HfCoNiSi2 (space group I-4m2)
functional: GGA-PBEsol
density of states within about 0.2 eV of the Fermi level: 0.705 states/eV per atom
spin polarisation near the Fermi level: 5.27 %
largest spin moment on one atom: 0.253 μB
Drude plasma energy (mean over directions): 4.523 eV
Drude plasma energy (in the basal plane): 3.675 eV
Drude plasma energy (along c): 5.861 eV

MnGa2GeO6 (space group P-6m2)
functional: PET-OMat-S (machine-learned potential)
elastic constant C11: 203.6 GPa
elastic constant C12: 222.7 GPa
elastic constant C13: 56.15 GPa
elastic constant C33: 120.2 GPa
elastic constant C44: 45.99 GPa